Calculated properties

Formula & System & Theory & Remark & Result \\
\hline
pristine TiN(100) & tetrakis(dimethylamido)hafnium adsorbed on a full inhibitor layer of butanethiol (bound by BuSH → C4H9S* + ½ H2; 5.6 per nm²), less one molecule per cell,, 1.78 nm² supercell, gas pressure 10 Pa & transition-state theory on rev-vdW-DF2//r²SCAN+rVV10 & not checked against measurements; its electronic state is in doubt; the reference layer relaxed to a lower form; with estimated vibrations & lg θ_eq for molecular adsorption at 250 °C, with no reactions considered -10.9 \\
decomposition of adsorbed SiH2Cl2 to adsorbed SiHCl2 and adsorbed H on silicon-terminated C54 TiSi2(111) with 10.3 preadsorbed chlorine atoms per square nanometer & 1.36 nm² surface supercell & harmonic transition-state theory on optB88-vdW//rev-vdW-DF2 & the same calculation in rev-vdW-DF2 missed its lab check on clean surfaces' barriers; the surface itself rearranges; the layer rearranges into a higher form than its reference, and a lower one may exist; an adsorbed state may be short-lived; the layer rearranges into a lower form than its reference; the layer has a lower arrangement that the search missed; counts from the reactant's rearranged layer; the top may be too high, as its layer is in a higher form than the reactant's; may include a further rebuilding of the surface & log10 of the backward rate constant in site⁻¹ s⁻¹ at 300 °C and unit coverages -1.3 \\
Si & Ga–C defect pair (Ga_Si–C_i), charge 0, spin 1/2, about C2v symmetry, nucleus: Si with 1 Ga at 2.32 Å and 3 Si at 2.33 to 2.34 Å, 3.51 Å from the atom with the most spin, mean of 2 alike & PBEsol on HSE06 geometries & - & integrated spin magnetization in the atom's Voronoi volume 0.032 electrons \\
amorphous InGaZnO4 & O atom (bonded to 2 In and 1 Ga; 3.70 Å from the defect) at interstitial H (charge -1; as H on metal; nearest metals Ga at 1.8 Å, In at 2.0 Å, Ga at 2.9 Å, In at 2.9 Å and In at 3.0 Å) & r2SCAN & not checked against measurements; a learned potential made the glass; usually not the lowest form at this charge; without the cell's charged background, about 0.2 eV higher per unit of positive charge; with the core hole its sign may differ & initial-state O 1s core-level binding energy shift relative to the O average in the defect-free film -0.15 eV; initial-state O 1s core-level binding energy shift relative to the same atom in the defect-free structure 0.03 eV \\
5-layer WS2 with AbA CaC AcA CaC AbA stacking & site letters run upward through the stack, cations lowercase and anions uppercase & rev-vdW-DF2 & not checked against measurements & VBM relative to the vacuum level above -5.422 eV; E_C − E_vac,top -4.357 eV \\
amorphous Al2O3 with 7.2 OH/nm² & reaction [C6H6N]* + Mo(PhEt)2 → [C6H6N]Mo(PhEt)* + PhEt (Mo(PhEt)2 = bis(ethylbenzene)molybdenum) at a full inhibitor layer of aniline (bound by aniline + OH* → C6H6N* + H2O; 4.5 per nm²), less one molecule per cell,, 1.11 nm² surface unit cell & rev-vdW-DF2//r²SCAN+rVV10 & not checked against measurements; one patch of a glass that a learned potential made; the slab has a lower form & ΔE, separated reactants → separated products 1.29 eV \\
O vacancy decorated with 2 H atoms near the amorphous SiO2/amorphous InGaZnO4 interface & depth in a-InGaZnO4 = 1.3 Å, relative to interface 1 & r2SCAN & one site in one model; a lower structure may be missing; not checked against measurements & energy required to remove 2 H as free atoms, with the charge staying at +2 5.61 eV \\
amorphous In-Ga-Zn oxide (In:Ga:Zn = 3:1:1) & O vacancy (charge +1) & LAK on r²SCAN geometries & not checked against measurements; a learned potential made the glass; such forms are almost never the stable ones; most sites may ionize in a larger cell; some sites aren't minima in HSE06 & standard deviation of the full EPR spectrum due to In, Ga and H hyperfine coupling, averaged over 19 sites 243.5 mT; narrowest overall EPR linewidth (standard deviation) from In, Ga and H hyperfine interactions across 19 sites 79.1 mT; SD of the complete ESR hyperfine pattern from In, Ga and H (maximum of 19 sites) 698.8 mT; 1σ spread among 19 sites in the standard deviation of the whole electron spin resonance pattern due to indium, gallium and hydrogen hyperfine splittings 141.9 mT \\
4-atom Ru nanocluster on bare Si-Co-Si-terminated CoSi2(111) & lowest-lying isomer found, unreacted with the support & RPBE & the same calculation in r2SCAN+rVV10 missed its lab check; the flat form isn't level & average adatom–adatom binding energy per atom of the cluster, isolated-adatom reference (positive = attractive) -0.30 eV; E_form per atom (vs. bulk metal) 0.12 eV; E_bind per atom, free-atom reference (positive = stable) 5.86 eV \\
reaction 1/2 [RhCl(PF3)2]2(g) + 1/2 H2O(g) → Rh(s) + 2 PF3(g) + 1/4 O2(g) + HCl(g) & - & optB88-vdW//rev-vdW-DF2 & this method missed its lab check, putting depositions too far uphill & ZPE-uncorrected reaction energy (electronic energies only) 2.32 eV; reaction free energy at 200 °C with each gas at 1 bar 0.42 eV; reaction free energy at 300 °C with each gas at 1 bar 0.08 eV; reaction free energy at 400 °C with each gas at 1 bar -0.26 eV \\
Ti(0001) bearing 3.4 terrace Cl per nm² & etch step *TiCl + *Cl → TiCl2(g) (the Ti is an adatom, and takes Cl from the terrace), surface unit cell of 1.19 nm² & r²SCAN+rVV10 & r2SCAN+rVV10's magnetism here may be an artefact & ΔZPE of the barrier -0.01 eV \\
4H-SiC(000-1) that is otherwise covered with H & reaction NH2* → NH* + H* (decomposition of an adsorbed fragment; the group's H moves to a surface C atom that is two bonds from its site) at two neighbouring top atoms (C-NH2 and bare C), surface cell area 0.98 nm² & transition-state theory on HSE06-D3(BJ)//r²SCAN+rVV10 with a ωB97M-V cluster correction & r2SCAN+rVV10 missed its lab check on barriers & log10 of the rate coefficient for crossing the barrier, in s⁻¹, at 1100 °C 8.0; log10 of the rate coefficient for crossing the barrier, in s⁻¹, at 1350 °C 8.8; log10 of the rate coefficient for crossing the barrier, in s⁻¹, at 1600 °C 9.4 \\